Crystal & Space group & System & Method & Result \\
\hline
Cs3 S4 Ta1 & I$\bar{4}$3m, No. 217 & cell parameters taken from Tl$_3$TaS$_4$ & HSE06 & lowest optical phonon at the zone centre (negative if imaginary) 47.39 cm⁻¹ \\
Cd1 Ir2 Sn2 & P$\bar{3}$m1, No. 164 & under biaxial strain of +1% in the (0001) plane & HISS & volume 19.2 Å³ per atom \\
Ga1 Mg1 Ni1 Ru1 & F$\bar{4}$3m, No. 216 & - & PBEsol & volume 13.1 Å³ per atom \\
Cd1 Pb4 S5 & I4, No. 79 & - & PBEsol & hole mass (harmonic mean over directions) 0.319 m_e; shear modulus (Hill average) 26.77 GPa; Young's modulus (Hill average) 69.44 GPa; elastic constant C11 118.8 GPa; elastic constant C12 43.50 GPa \\
Ge7 Si3 & R3m, No. 160 & under biaxial strain of +1% in the (0001) plane & r2SCAN & lowest optical phonon at the zone centre (negative if imaginary) 52.19 cm⁻¹ \\
Ac1 Br1 Mg1 Si1 & R$\bar{3}$m, No. 166 & cell parameters taken from MgAcGeBr & HSE06+D3(BJ) & lowest optical phonon at the zone centre (negative if imaginary) 38.96 cm⁻¹ \\
Ba1 Pt1 Sn1 Zn2 & I4mm, No. 107 & - & PBEsol & lowest optical phonon at the zone centre (negative if imaginary) 41.28 cm⁻¹ \\
Cd1 Hg1 Mg1 Te4 Zn1 & Pm, No. 6 & - & r2SCAN & formation energy -0.58 eV per atom \\